Computed values

At the DFT-r2SCAN level, an interstitial H atom at the Al3Sc(111) / N-terminated wz-AlN(000-1) coincidence heterointerface (most favourable interstitial site, a single solute atom per 1.16 nm², 4:13 in-plane cell ratio, misoriented by 13.9°, AlN strained 3.2%/3.2%) (remark: not checked against measurements; an idealized interface, with no sites tried inside the AlN) shows a segregation energy referenced to an interstitial site in bulk Al3Sc (negative values favor segregation) of -1.03 eV.